Calculated properties

BaTiAs$_{2}$O$_{8}$ (P-3) by SevenNet-0 (machine-learned potential) -> heat of formation -2.1 eV atom⁻¹
MgHgS$_{2}$ (P3m1) by PET-OMAD-S (machine-learned potential) -> heat of formation -0.8 eV atom⁻¹
KB$_{3}$S$_{5}$ (P1) by r²SCAN+SOC -> heat of formation -0.8 eV atom⁻¹
ScZr$_{4}$Ga (Cmmm) by PBEsol -> heat of formation -0.2 eV atom⁻¹
Fr$_{2}$Na$_{3}$Br$_{2}$Cl$_{3}$ (Cm) by r2SCAN -> heat of formation -2.0 eV atom⁻¹
Ta$_{2}$Nb$_{2}$MoP$_{5}$ (P-6m2) by AM05 -> heat of formation -1.0 eV atom⁻¹
CsKRbIrH6 (F-43m) by BEEF-vdW -> heat of formation -0.3 eV atom⁻¹
Lu$_{2}$PtAl (Amm2) by HSE06 -> heat of formation -0.9 eV atom⁻¹
Hf$_{2}$SiN (Immm) by RPA@r²SCAN (remark: doubtful: it includes the strain energy of another functional's geometry) -> heat of formation -0.4 eV atom⁻¹
MgAgCl$_{3}$ (P-31m) by PET-MAD-S 1.6 (machine-learned potential) -> heat of formation -1.5 eV atom⁻¹
Co$_{4}$FeRu$_{3}$ (Im-3m) by r2SCAN -> heat of formation 0.1 eV atom⁻¹
Pd$_{2}$AuIn (P4/mmm) by r2SCAN -> heat of formation -0.5 eV atom⁻¹